Computed values

## cadmium(II) telluride
r2SCAN results
E_f: -0.6 eV atom⁻¹
observed: formation enthalpy = -92.5 kJ/mol (single crystal, 298 K)

## orthorhombic Na2LiF3 [Immm, no. 71]
PBE+D3(BJ) results
E_f: -2.8 eV atom⁻¹

## orthorhombic Ru3SiO8 [Immm, no. 71]
PBEsol results
E_f: -1.5 eV atom⁻¹

## trigonal ZrGeC2 [P3m1, no. 156]
r2SCAN+rVV10 results
remark: doubtful: it includes the strain energy of another functional's geometry
E_f: 0.1 eV atom⁻¹

## MgPb3S4 [Pm-3m]
LDA results
remark: doubtful: it includes the strain energy of another functional's geometry
E_f: -0.7 eV atom⁻¹

## thortveitite (scandium pyrosilicate) [C2/m, no. 12]
r2SCAN results
remark: doubtful: it includes the strain energy of another functional's geometry
E_f: -3.5 eV atom⁻¹

## tetragonal HfTaNbC3 [I4mm, no. 107]
PBE results
E_f: -0.8 eV atom⁻¹

## cubic lanthanum hexaboride [Pm-3m, no. 221]
PBE results
E_f: -0.6 eV atom⁻¹
observed: formation enthalpy = -400 kJ/mol (cubic hexaboride)

## tetragonal In2AlAs2Sb [I-4m2, no. 119]
LDA results
E_f: -0.2 eV atom⁻¹

## orthorhombic AlCu [Pmma, no. 51]
SevenNet-0 (machine-learned potential) results
E_f: -0.2 eV atom⁻¹
observed: AlCu (C2/m): formation enthalpy = -9.5 kcal/mol (298 K)

## cubic Au4BiPb [F-43m, no. 216]
PBE results
remark: doubtful: it includes the strain energy of another functional's geometry
E_f: -0.1 eV atom⁻¹

## Pb2SnS2Se [I4/mmm]
PET-OMat-S (machine-learned potential) results
E_f: -0.5 eV atom⁻¹

## tetragonal W7Mo [P-4m2, no. 115]
PET-MAD-S 1.6 (machine-learned potential) results
E_f: 0.1 eV atom⁻¹

## Pt7Sb [Fm-3m]
PET-OMAD-S (machine-learned potential) results
E_f: -0.1 eV atom⁻¹

## tetragonal WGeSi [I4mm, no. 107]
PBEsol results
E_f: -0.2 eV atom⁻¹

## trigonal Ti4Mo2CN [P-3m1, no. 164]
r2SCAN results
E_f: -0.7 eV atom⁻¹